Calculated properties

formula & symmetry & system & method & remark & indium-115 isotropic HFC constant [MHz] & axial component of the ¹¹⁵In hyperfine tensor, (A∥ − a$_{iso}$)/2 [MHz] \\
\hline
bixbyite In2O3 & Ia-3 & vanadium (V, which isn't a vacancy) on In's site, charge 0, spin 1, on the In site with 6 O at a mean 2.19 Å, about C2 symmetry, nucleus: In with 6 O at 2.18 to 2.22 Å, 3.8 Å from the atom with the most spin, mean of 2 alike & HSE06 hybrid DFT & the isotropic part lacks core polarization & 8.14 & 0.46 \\
indium phosphide (InP) & - & complex formed by phosphorus-site carbon and a phosphorus-on-indium antisite defect (CP–PIn), charge 0, spin 1/2, about Cs symmetry, nucleus: In with 4 P at 2.56 to 2.57 Å, 6.57 Å from the atom with the most spin & HSE06 hybrid DFT & the isotropic part lacks core polarization & 84.9 & 3.11 \\